DFT results

When a magnesium-for-aluminum substitution paired with an aluminum monovacancy in alpha-alumina (space group No. 167) (global-minimum configuration found for each charge state) is calculated with HSE06 (remark: the spin is unsure; the pair may not be bound; its two charges lie on unlike sites or axes; not checked against measurements), the charge-state transition level (-/2-) referenced to the VBM is 1.80 eV, the pressure coefficient of the (-1/-2) transition level relative to the valence band maximum is 22 meV/GPa and the pressure coefficient of E_C − ε(-1/-2) is 29 meV/GPa.